Calculated properties

Crystal & Symmetry & System & measured & Functional & Theoretical energy gap [eV] \\
\hline
Ta4CuAl3 intermetallic & #156 & - & - & HSE06 & 0.0 \\
GeS2 & #122 & uniaxially strained by +1.2% along [110] & unstrained GeS2 (phase not stated): band gap 3.4 eV & vdW-DF-cx & 2.6 \\
HfTiAu2 intermetallic & #99 & -1.5% (001) biaxial strain & - & HSE12 & 0.0 \\
Mg2STe & R3m & - & - & HSE06 & 2.3 \\
La2Rh intermetallic & #166 & -2.4% (0001) biaxial strain & - & MS2 & 0.0 \\
sodium tantalum bismuth oxide Na2TaBiO6 & #146 & under 8 GPa pressure & - & HSE06 & 3.2 \\
hafnium molybdenum boride HfMoB4 & #191 & - & - & TM & 0.0 \\
scandium indium gallium nitride ScIn4GaN6 & #12 & - & - & HSE06 & 1.6 \\
Sr2NF & #166 & cell parameters taken from Ba2NF & - & rev-vdW-DF2 & 0.9 \\
indium aluminum gallium selenide In2AlGaSe4 & #1 & - & - & HSE06 & 1.2 \\
ZrHfS3Se & #6 & uniaxially strained by -2% along [001] & - & TASK & 1.4 \\
VTa3 intermetallic & #123 & - & - & BLYP & 0.0 \\
magnesium gallium tin nitride MgGa2SnN4 & #121 & - & - & r2SCAN & 1.7 \\
LiSnAs & P3m1 & on the lattice of LiSnP & - & HSE06 & 0.4 \\
cesium lithium scandium chloride Cs2LiScCl6 & #225 & under 1 GPa pressure & - & PBEsol & 3.8 \\
CaAg2Te2 & P-3m1 & - & - & SCAN & 1.3 \\